Simulation summary

With ωB97X-D3(BJ), we obtain for the transition state of the gas-phase ligand exchange Rh(EtCp)(chd) + AlH3 → RhH(chd) + AlH2(EtCp) (singlet path, step 1 of 2; chd: 1,3-cyclohexadiene) a distance between the Rh and C atoms whose bond is broken in the reaction of 2.20 angstrom, a Mayer bond order for the rhodium–carbon bond that undergoes cleavage in the reaction of 1.29, a distance between the Al and H atoms whose bond is broken in the reaction of 1.60 angstrom, a Mayer bond order for the aluminum–hydrogen bond that undergoes cleavage in the reaction of 0.81, a rhodium–hydrogen distance for the bond that the reaction forms of 2.41 angstrom and a MBO of the Rh–H bond that forms in the reaction of 0.12.
Calculations on the transition state of the gas-phase protolysis Rh(CH2CHCHCH2)Cp + HI → Rh(CH2CHCHCH2)I + CpH (singlet-state reaction) with ωB97X-D3(BJ) yield a bond-breaking Rh···C distance of 2.20 angstrom, a Rh-C Mayer bond order (breaking bond) of 1.89, a bond-breaking H···I distance of 2.32 angstrom, a H-I Mayer bond order (breaking bond) of 0.34, a distance between the Rh and I atoms of the bond being made of 3.88 angstrom and a Mayer bond order between the bond-forming Rh and I atoms of 0.07.
Calculations on the transition state of the gas-phase protolysis Rh(MeCp)(chd) + HBr → Rh(chd)Br + MeCpH (singlet path; MeCpH: 1-methylcyclopentadiene, chd: 1,3-cyclohexadiene) with ωB97X-D3(BJ) yield a bond-breaking Rh···C distance of 2.22 angstrom, a Rh-C Mayer bond order (breaking bond) of 1.62, a bond-breaking H···Br distance of 2.00 angstrom, a H-Br Mayer bond order (breaking bond) of 0.36, a distance between the Rh and Br atoms of the bond being made of 3.70 angstrom and a Mayer bond order between the bond-forming Rh and Br atoms of 0.07.